DFT results

AlH(CH₃)₂* → Al(CH₃)₂* + H* on Al-precovered Al/Co-terminated CoAl(110) (14.3 Al/nm²), supercell area of 0.91 nm² by harmonic transition-state theory on rev-vdW-DF2 (remark: this method missed its lab check on clean surfaces' barriers) → log10 of the reactive sticking coefficient at 300 °C 0.0
reaction MoCp(CO)2(NO)* → Mo(CO)2(NO)* + (Cp)* on Mo(110) precovered with 11.4 O per nm², supercell area of 1.75 nm² by harmonic transition-state theory on r²SCAN+rVV10//rev-vdW-DF2 (remark: the same calculation in rev-vdW-DF2 missed its lab check on clean surfaces' barriers; the layer has a lower arrangement that the search missed; the layer rearranges into a higher form than its reference, and a lower one may exist; may be too fast, as any rise to the separated fragments isn't counted) → log10(reaction probability per collision from the gas) at 300 °C, site blocking by the layer ignored -7.4
surface reaction Mo(PF₃)₆_ads → Mo(PF₃)₅_ads + PF₃_ads on Mo₃Si(110), Si termination by harmonic transition-state theory on r²SCAN+rVV10//rev-vdW-DF2 (remark: the same calculation in rev-vdW-DF2 missed its lab check on barriers) → log10 of the reactive sticking coefficient at 300 °C -11.6
HCOOH* → HCOO* + H* on Ir(111) already carrying 2.9 × 10¹⁴ CH₂CHCH₂/cm², supercell area of 1.03 nm² by harmonic transition-state theory on optB88-vdW//rev-vdW-DF2 (remark: the same calculation in rev-vdW-DF2 missed its lab check on clean surfaces' barriers; any barrier to entering the layer is left out) → log10(reaction probability per collision from the gas) at 300 °C, site blocking by the layer ignored 0.0
the reaction Ru(hfac)2(CO)2* → Ru(CF3C(O)CC(CF3)O)(hfac)(CO)2* + H* on Ru(0001) precovered with 0.6 hfac per nm², 1.59 nm² cell, hfac: hexafluoroacetylacetonate by harmonic transition-state theory on optB88-vdW//rev-vdW-DF2 (remark: the same calculation in rev-vdW-DF2 missed its lab check on clean surfaces' barriers; any barrier to entering the layer is left out; may be too fast, as any rise to the separated fragments isn't counted) → log10(reaction probability per collision from the gas) at 300 °C, site blocking by the layer ignored 0.0
Al(C₂H₅)₃* → Al(C₂H₅)₂* + C₂H₅* on C₂H₅-precovered, Al-terminated θ-CuAl₂(001) (6.2 C₂H₅/nm²), supercell area of 1.46 nm² by harmonic transition-state theory on r²SCAN+rVV10//rev-vdW-DF2 (remark: the same calculation in rev-vdW-DF2 missed its lab check on clean surfaces' barriers; the layer has a lower arrangement that the search missed; the surface itself rearranges; the layer rearranges into a higher form than its reference, and a lower one may exist; may be too fast, as any rise to the separated fragments isn't counted) → log10(reaction probability per collision from the gas) at 300 °C, site blocking by the layer ignored -19.4
SiH₂I₂(ads) → SiHI₂(ads) + H(ads) on C54 TiSi₂(111) (Si termination, N(CH₃)₂ precoverage 3.7 nm⁻²), supercell area of 1.36 nm² by harmonic transition-state theory on rev-vdW-DF2 (remark: this method missed its lab check on clean surfaces' barriers) → log10(reaction probability per collision from the gas) at 300 °C, site blocking by the layer ignored -8.2
the reaction AlI* → Al* + I* on Al/Rh-terminated RhAl(110) precovered with 7.9 P per nm², 1.01 nm² cell by harmonic transition-state theory on RPBE//rev-vdW-DF2 (remark: the layer has a lower arrangement that the search missed; the surface itself rearranges; counts from the reactant's rearranged layer; the search may have missed a lower arrangement of the layer) → log10 of the reactive sticking coefficient at 300 °C -3.4
Si₂Cl₆* → SiCl₂SiCl₃* + Cl* on the Si-terminated CoSi₂(111) surface with 1.3 iPr-amd/nm² preadsorbed, 1.49 nm² cell, iPr-amd: N,N'-diisopropylacetamidinate by harmonic transition-state theory on RPBE//rev-vdW-DF2 (remark: may be too fast, as any rise to the separated fragments isn't counted) → log10(reaction probability per collision from the gas) at 300 °C, site blocking by the layer ignored -24.0
H abstraction step Rh(N,N′-dimethylacetamidinate)(CO)₂* → Rh(CH₃NC(CH₃)NCH₂)(CO)₂* + H* on rhodium(111) at an B precoverage of 23.5 nm⁻², 1.57 nm² cell, Me-amd: N,N'-dimethylacetamidinate by harmonic transition-state theory on rev-vdW-DF2 (remark: this method missed its lab check on clean surfaces' barriers; the layer has a lower arrangement that the search missed; the surface itself rearranges; the search may have missed a lower arrangement of the layer) → log10 of the reactive sticking coefficient at 300 °C 0.0
reaction Sc(N(CH3)2)3* → Sc(CH3NCH2)(N(CH3)2)2* + H* on Al/Sc-terminated Al3Sc(111) precovered with 3.4 N(CH3)2 per nm², supercell area of 2.03 nm² by harmonic transition-state theory on optB88-vdW//rev-vdW-DF2 (remark: the same calculation in rev-vdW-DF2 missed its lab check on clean surfaces' barriers; the surface itself rearranges; the layer rearranges into a higher form than its reference, and a lower one may exist; may be too fast, as any rise to the separated fragments isn't counted) → log10(reaction probability per collision from the gas) at 300 °C, site blocking by the layer ignored -1.4
surface reaction RuF₅* → RuF₄* + F* on the (110) face of CsCl-type RuSi with mixed Ru–Si termination and 3.1 preadsorbed N(CH₃)₂ per nm², supercell area of 0.97 nm² by harmonic transition-state theory on r²SCAN+rVV10//rev-vdW-DF2 (remark: the same calculation in rev-vdW-DF2 missed its lab check on clean surfaces' barriers; the saddle has no imaginary mode on a rigid slab; may be too fast, as any rise to the separated fragments isn't counted) → log10(reaction probability per collision from the gas) at 300 °C, site blocking by the layer ignored 0.0
surface reaction Al(CH₃)₂Cl(a) → Al(CH₃)Cl(a) + CH₃(a) on Al-terminated Al₃Ta(110) with Br preadsorbed at 7.2 atoms nm⁻², supercell area of 1.4 nm² by harmonic transition-state theory on rev-vdW-DF2 (remark: this method missed its lab check on clean surfaces' barriers; the barrier may be far too high, as the path may not begin at the reactant's lowest pose; the surface itself rearranges; counts from the reactant's rearranged layer; the top may be too high, as its layer is in a higher form than the reactant's; may include a further rebuilding of the surface; may be too fast, as any rise to the separated fragments isn't counted) → log10(reaction probability per collision from the gas) at 300 °C, site blocking by the layer ignored -12.7
dissociation of adsorbed Al(CH₃)₂Cl into adsorbed Al(CH₃)Cl and CH₃ on the Al/Ir-terminated IrAl(110) surface bearing 9.8 F atoms per nm², supercell area of 1.02 nm² by harmonic transition-state theory on RPBE//rev-vdW-DF2 (remark: the layer has a lower arrangement that the search missed; the barrier may be too high, as the path starts above the reactants' lowest state; the saddle has no imaginary mode on a rigid slab; the surface itself rearranges; the layer rearranges into a higher form than its reference, and a lower one may exist; the search may have missed a lower arrangement of the layer; may include a further rebuilding of the surface; an earlier saddle may be higher; may be too fast, as any rise to the separated fragments isn't counted; further bonds break past the saddle) → log10(reaction probability per collision from the gas) at 300 °C, site blocking by the layer ignored -2.8
dissociation of adsorbed TaF₅ into adsorbed TaF₄ and F on the Cl-covered, Si-terminated TaSi₂(101̄2) surface (7.9 Cl nm⁻²), supercell area of 1.53 nm² by harmonic transition-state theory on optB88-vdW//rev-vdW-DF2 (remark: the same calculation in rev-vdW-DF2 missed its lab check on clean surfaces' barriers; the surface itself rearranges; counts from the reactant's rearranged layer; the top may be too high, as its layer is in a higher form than the reactant's; may include a further rebuilding of the surface; may be too fast, as any rise to the separated fragments isn't counted) → log10(reaction probability per collision from the gas) at 300 °C, site blocking by the layer ignored -15.6
H transfer to the surface (Si₃H₈* → SiH₃SiHSiH₃* + H*) on the Si-terminated (112) slab of tetragonal WSi₂ with a preadsorbed Cl layer of 8.0 atoms nm⁻², supercell area of 1.24 nm² by harmonic transition-state theory on RPBE//rev-vdW-DF2 (remark: the layer has a lower arrangement that the search missed; the surface itself rearranges; counts from the reactant's rearranged layer; the top may be too high, as its layer is in a higher form than the reactant's; may include a further rebuilding of the surface) → log10(reaction probability per collision from the gas) at 300 °C, site blocking by the layer ignored -28.8